Simulation summary

## Nb<sub>5</sub>Si<sub>3</sub>(101) slab (space group I4/mcm), Nb-terminated, with Si beneath
r²SCAN results
γ<sub>surf</sub>: 2.3 J/m^2